First-principles data

Compound & Symmetry & System & Method & CBM effective mass [m₀] \\
\hline
ordered AlP$_{0.5}$Sb$_{0.5}$ & R3m & under uniaxial strain of -3% in the [0001] direction, other dimensions fixed & DFT (PBE) & 0.16 \\